| Compound | Space group | Functional | Superconducting transition temperature from anisotropic Eliashberg theory [K] |
|---|---|---|---|
| tetragonal Hf₃Si₂ | No. 127 | anisotropic Eliashberg theory in PBEsol | 0.3 |
| Ra3Ba | Pm-3m | anisotropic Eliashberg theory in PBEsol | 0.0 |
| La2C2S | C2/m | anisotropic Eliashberg theory in PBEsol | 3.1 |
| cubic LiTiRuGe | No. 216 | anisotropic Eliashberg theory in PBEsol | 13.1 |
| tetragonal ordered CuSe₀.₅S₀.₅ | No. 115 | anisotropic Eliashberg theory in PBEsol | 1.8 |
| tetragonal Pd₄PtAlI₂ | No. 139 | anisotropic Eliashberg theory in PBEsol | 0.0 |
| cubic Hf₄CN₃ | No. 221 | anisotropic Eliashberg theory in PBEsol | 3.4 |
| Hf₂TlC MAX phase | - | anisotropic Eliashberg theory in PBEsol | 0.0 |
| ZrBeZn | P63mc | anisotropic Eliashberg theory in PBEsol | 0.0 |
| cubic ThPb | No. 225 | anisotropic Eliashberg theory in PBEsol | 0.0 |
| orthorhombic LaNiHg₂ | No. 63 | anisotropic Eliashberg theory in PBEsol | 0.0 |
| hexagonal CaZnPb | No. 186 | anisotropic Eliashberg theory in PBEsol | 0.0 |
| orthorhombic ordered YSn₀.₇₅Si₀.₂₅ | No. 38 | anisotropic Eliashberg theory in PBEsol | 0.0 |
| hexagonal ReTc₃ | No. 187 | anisotropic Eliashberg theory in PBEsol | 4.9 |
| cubic CaLaTl₂ | No. 225 | anisotropic Eliashberg theory in PBEsol | 2.0 |
| rhombohedral Ba₃Au | No. 166 | anisotropic Eliashberg theory in PBEsol | 0.0 |